Computed values

(111)-oriented TiN with one NH on every N site of the next growth layer, surface Ti atom (bonded to 3 N, and to 2 O of the adsorbate; 0.8 Å above the adsorbate-free surface's top heavy atom) beside intact adsorbed O2, coverage 1.08 per nm² / PBEsol ΔSCF on r²SCAN+rVV10 geometries (remark: its lab check passed, but had no case like this; an idealized termination; its calibration, in a metal, may not carry over; a bond of the surface opens) / core-level Ti 2p3/2 binding energy (from the Fermi level, calibrated to one measured line) 455.43 eV
bare C54-TiSi2(001), surface Ti atom (bonded to 5 Si, and to Br of the adsorbate; 0.1 Å above the adsorbate-free surface's top heavy atom) beside adsorbed atomic Br, coverage 0.64 per nm² / r²SCAN ΔSCF on r²SCAN+rVV10 geometries (remark: its lab check passed, but had no case like this; the thin slab distorts; the surface is metastable, as it has a lower form; includes a rearrangement of the slab; its calibration, in a metal, may not carry over; a bond of the surface opens) / core-level Ti 2p3/2 binding energy (from the Fermi level, calibrated to one measured line) 454.18 eV